## orthorhombic CoGaB [Pmma]
DFT-r2SCAN results
density: 7.03 g/cm³
energy above competing phases: 81 meV/atom
cohesive energy: 4.72 eV/atom
states at Fermi level: 0.33 per eV per atom

## monoclinic Ag2CuSbO4 [C2/m]
r2SCAN+rVV10 results
density: 7.44 g/cm³
energy above competing phases: 27 meV/atom
cohesive energy: 4.00 eV/atom
states at Fermi level: 0.04 per eV per atom

## triclinic La$_{2}$TiWS$_{6}$ [P-1], without spin polarization
r2SCAN+rVV10 results
density: 5.93 g/cm³
cohesive energy: 5.82 eV/atom
states at Fermi level: 0.529 per eV per atom

## orthorhombic zinc tin antimonide [Pmma]
r2SCAN+rVV10 results
density: 5.70 g/cm³
energy above competing phases: 35 meV/atom
cohesive energy: 2.73 eV/atom
states at Fermi level: 0.05 per eV per atom
measured: ZnSnSb2 (sphalerite, F-43m): density 5.67 g/cm³

## orthorhombic Fe$_{3}$GaO$_{6}$ [Ima2]
r2SCAN+U results
density: 5.08 g/cm³
energy above competing phases: 66 meV/atom

## monoclinic Y$_{2}$SbO$_{5}$ [P2$_{1}$/c]
r2SCAN+rVV10 results
density: 5.78 g/cm³
energy above competing phases: 111 meV/atom
cohesive energy: 6.25 eV/atom

## monoclinic Ni$_{2}$N$_{3}$O$_{3}$F$_{7}$ [Cm]
r2SCAN+rVV10 results
density: 3.39 g/cm³
energy above competing phases: 28 meV/atom
cohesive energy: 3.81 eV/atom

## Mn4Fe3Sb3 [P-3m1]
r2SCAN+rVV10 results
density: 7.18 g/cm³
energy above competing phases: 111 meV/atom
cohesive energy: 3.74 eV/atom
states at Fermi level: 0.60 per eV per atom

## tetragonal ZrAu$_{2}$Al$_{2}$ [I4/mmm]
DFT-r2SCAN results
density: 10.19 g/cm³
energy above competing phases: 149 meV/atom
cohesive energy: 4.39 eV/atom
states at Fermi level: 0.35 per eV per atom

## orthorhombic RuIrSe$_{4}$ [Pnma]
DFT-r2SCAN results
density: 8.82 g/cm³
energy above competing phases: 7 meV/atom
cohesive energy: 4.39 eV/atom

## monoclinic AuSn$_{2}$SiAs$_{3}$ [Pc]
r2SCAN+rVV10 results
density: 6.82 g/cm³
energy above competing phases: 73 meV/atom
cohesive energy: 3.58 eV/atom
states at Fermi level: 0.26 per eV per atom

## rhombohedral LuMgTiH$_{7}$ [R-3m]
r2SCAN+rVV10 results
density: 5.12 g/cm³
cohesive energy: 3.25 eV/atom
states at Fermi level: 0.105 per eV per atom